Computed values

- cubic Fe$_{7}$Co$_{8}$Sb [Pm$\bar{3}$m], pair: Fe Sb: a learned potential cost of the cheapest exchange of two atoms by a learned potential, in cells that it relaxed and DFT didn't -0.13 eV, height of the lowest other order in the smallest cells, or in any if it lies clearly below the crystal, by a learned potential, in cells that it relaxed and DFT didn't -5 meV per atom